Simulation summary

NiAl (Pm-3m), stretched along [111] with all other stress components relaxed to a constant 8 GPa hydrostatic pressure, stress and strain in excess of their hydrostatic values
functional: DFT-r2SCAN
lowest phonon frequency (over a small supercell's wavevectors without the translations, negative if imaginary, at 12.5% tensile strain): 1.38 THz

Mo (Im-3m), in tension along [110], other stresses relaxed
functional: DFT-r2SCAN
remark: past the first instability in r2SCAN
lowest phonon frequency (over a small supercell's wavevectors without the translations, negative if imaginary, at 22.5% tensile strain): -2.32 THz
lowest phonon frequency (over a small supercell's wavevectors without the translations, negative if imaginary, at 25% tensile strain): -3.32 THz